Calculated properties

At the r2SCAN+SOC level, electrons in Ag2HgGeTe3S (space group Cm) (remark: The undoped crystal's own electrons and holes change the coefficient by 10 μV/K or more up to 10¹⁸ per cm³ at 600 K and up to 10¹⁹ at 900 K, and the second set's often at heavier doping and lower temperature too. Those values hang on the gap, and on giving electrons and holes the same relaxation time. r2SCAN usually makes a gap too narrow. HSE06 gives these bands a gap of 0.62 eV) shows a Seebeck coefficient at 900 K (doping 1e+18 per cm³) of -153 μV/K, a Seebeck coefficient at 900 K (doping 1e+19 per cm³) of -233 μV/K, a Seebeck coefficient at 900 K (doping 1e+20 per cm³) of -185 μV/K and a Seebeck coefficient at 900 K (doping 1e+21 per cm³) of -57 μV/K.
At the r2SCAN meta-GGA level, Y₃Cu₃Sb₄ (space group I4̄3d, #220) shows an electron Frohlich coupling of 0.163, an electron polaron binding of 2.9 meV, an electron polaron mass of 0.26 m_e, a hole Frohlich coupling of 0.268, a hole polaron binding of 4.8 meV and a hole polaron mass of 0.80 m_e.
At the r2SCAN meta-GGA level, CsRb₂SiF₇ (space group P4/mbm, #127) shows a strongest infrared line of 709 cm-1, a strongest infrared line's intensity of 1072 km/mol, a total infrared intensity of 2630 km/mol and a highest polar longitudinal frequency of 781 cm-1.
At the r2SCAN meta-GGA level, Cu2Al6O5(BO3)4 (space group Cm) (at 600 K) shows a frequency below which heat is carried (50%) of 93 cm-1 and a frequency below which heat is carried (90%) of 538 cm-1.